DFT results

Q: What does transition-state theory on ωB97M-V//r²SCAN+rVV10 give for the reaction HfCl4 → HfCl3* + Cl* at a full inhibitor layer of butanoic acid (bound by nPrCOOH + OH* → C4H7O2* + H2O; 5.0 per nm²) on amorphous HfO<sub>2</sub> with 6.7 OH/nm² (lateral cell area 1.19 nm², under 10 Pa of gas) (remark: not checked against measurements; from a constrained structure, not a true saddle; in the adsorbed product the ligand only bridges to the surface; one patch of a glass that a learned potential made; other bonds change too; the inhibitors move aside, over an unknown barrier; the product can fall back, so it assumes a further step that takes 1 s; the top may be a constrained point on the way into the layer; the top of the way in, as none of the reaction's own was located; with estimated vibrations)?
A: The log10(r<sub>net</sub> / s⁻¹) per site at 150 °C, competing reactions neglected is -3.8, the log10(r<sub>net</sub> / s⁻¹) per site at 250 °C, competing reactions neglected is -3.4 and the log10(r<sub>net</sub> / s⁻¹) per site at 350 °C, competing reactions neglected is -4.4.

Task: estimate the transition-state theory on r²SCAN+rVV10 result for the reaction Ru(chd)(CO)3 → Ru(chd)(CO)2* + CO* (Ru(chd)(CO)3 = tricarbonyl(1,3-cyclohexadiene)ruthenium) on clean Pt(111) (lateral cell area 1.07 nm², under 10 Pa of gas) (remark: this method missed its lab check on sticking probabilities; a higher saddle may lie on the way; an unconfirmed saddle; from a constrained structure, not a true saddle; its electronic state is in doubt; the adsorbed molecule has a nearly broken bond).
Answer: Arrhenius E<sub>a</sub> of the reaction from the adsorbed state at 250 °C 0.07 eV, log10(ν / s⁻¹) of the reaction out of the adsorbed state at 250 °C 12.9 and log10 of the rate constant from the adsorbed state in s⁻¹ at 250 °C 12.2

Q: What does transition-state theory on optB88-vdW//r²SCAN+rVV10 give for the reaction Zr(NMe2)4 → Zr(NMe2)3* + NMe2* (Zr(NMe2)4 = tetrakis(dimethylamido)zirconium) at a full inhibitor layer of aniline (bound by aniline → C6H6N* + ½ H2; 2.7 per nm²) on clean W(110) (lateral cell area 1.48 nm², under 10 Pa of gas) (remark: not checked against measurements; an unconfirmed saddle; the product can fall back, so it assumes a further step that takes 1 s; with estimated vibrations)?
A: The log10(r<sub>net</sub> / s⁻¹) per site at 150 °C, competing reactions neglected is -18.6, the log10(r<sub>net</sub> / s⁻¹) per site at 250 °C, competing reactions neglected is -16.4 and the log10(r<sub>net</sub> / s⁻¹) per site at 350 °C, competing reactions neglected is -16.1.

Task: estimate the rev-vdW-DF2//r²SCAN+rVV10 result for the reaction MoCl5 → MoCl5* (in which the surface's Si-Ge bond parts) on (2×1)-reconstructed Si<sub>0.5</sub>Ge<sub>0.5</sub>(100) with each dimer atom capped by one H (1.22 nm² periodic slab model) (remark: r2SCAN+rVV10 missed its lab check on barriers; a structure isn't fully relaxed; one random arrangement of the alloy; other bonds change too).
Answer: energy barrier with respect to the adsorbed state 0.94 eV and apparent activation energy relative to the separated reactants 0.14 eV

Task: estimate the transition-state theory on rev-vdW-DF2//r²SCAN+rVV10 result for the reaction Ru(acac)2(CO)2 → Ru(acac)(CO)2* + acac* (Ru(acac)2(CO)2 = bis(acetylacetonato)dicarbonylruthenium) on clean Mo(110) (lateral cell area 1.54 nm², under 10 Pa of gas) (remark: this method missed its lab check on sticking probabilities; a higher saddle may lie on the way; a lower path may exist; a structure isn't fully relaxed; an unconfirmed saddle; the adsorbed molecule has a nearly broken bond; the saddle may be that of another motion; with estimated vibrations).
Answer: Arrhenius E<sub>a</sub> of the reaction from the adsorbed state at 250 °C 0.08 eV and log10 of the rate constant from the adsorbed state in s⁻¹ at 250 °C 11.1

Q: What does r²SCAN+rVV10 give for tris(acetylacetonato)ruthenium adsorbed on a full inhibitor layer of aniline (bound by aniline → C6H6N* + ½ H2; 1.9 per nm²), less one molecule per cell, on clean Ru(0001) (1.57 nm² periodic slab model)?
A: The minimum O(molecule)–Ru(surface) distance is 2.09 Å, the minimum C(molecule)–Ru(surface) distance is 2.15 Å, the closest Ru···Ru contact between the adsorbed molecule and the surface is 2.58 Å, the precursor Ru height above the top non-hydrogen atom of the undisturbed layer is 0.1 Å and the q<sub>Bader</sub> of the adsorbed molecule is -1.53 e.

Task: estimate the transition-state theory on optB88-vdW//r²SCAN+rVV10 result for the reaction [C4H9S]* + MoCl5 → Cl* + [C4H9S]MoCl4 at a full inhibitor layer of butanethiol (bound by BuSH → C4H9S* + ½ H2; 7.0 per nm²) on bare Rh(111) (0.99 nm² cell, gas at 10 Pa) (remark: not checked against measurements; a surface atom is drawn up, over an unknown barrier; an inhibitor lifts off the surface, over an unknown barrier; from a constrained structure, not a true saddle; its electronic state is in doubt; r2SCAN+rVV10's magnetism here may be an artefact; with estimated vibrations).
Answer: log10 of the reaction probability at 400 °C -25.6

Task: estimate the optB88-vdW//r²SCAN+rVV10 result for the reaction HfCp(NMe2)3 → C11H22HfN3* + H* (by C-H scission; HfCp(NMe2)3 = (cyclopentadienyl)tris(dimethylamido)hafnium) at a full inhibitor layer of isopropanol (bound by iPrOH → C3H7O* + ½ H2; 3.4 per nm²) on clean Cu(111) (1.48 nm² periodic slab model) (remark: not checked against measurements; the inhibitors move aside, over an unknown barrier).
Answer: apparent activation energy relative to the separated reactants 0.41 eV, energy barrier with respect to the adsorbed state 1.27 eV and change in transition-state energy on inhibition, inhibited minus uninhibited, most favourable site on each surface 0.94 eV